Calculated properties

We ran TASK on defect complex of an oxygen vacancy and an added hydrogen atom near the a-SiO2/a-InGaZnO4 heterointerface (model 2) (5.7 angstroms inside the SiO2 (amorphous) from interface 2) (remark: one site in one model; one charge is only metastable; the same calculation in HSE06 missed its lab check) and found that its defect level (+1/0) above E_V of a-InGaZnO4 is 3.46 eV, its defect level (+1/-1) above E_V of a-InGaZnO4 is 3.25 eV and its defect level (0/-1) above E_V of a-InGaZnO4 is 3.04 eV.